DFT results

We ran r2SCAN+rVV10 on a surface Zn atom (bonded to 3 O, and to O of the adsorbate; 1.3 Å below the adsorbate-free surface's top heavy atom) beside reacted H2O2 (split into HO2 (on Zn) and H (on O)) on bare a-InGaZnO4 surface (surface concentration Γ = 0.86 nm⁻²) (remark: one small patch, and a learned potential made the glass; other products may be lower) and found that its shortest Zn–O bond is 1.87 Å, its length of the longest zinc–oxygen bond is 2.04 Å and its bond length between surface Zn and adsorbate O is 2.15 Å.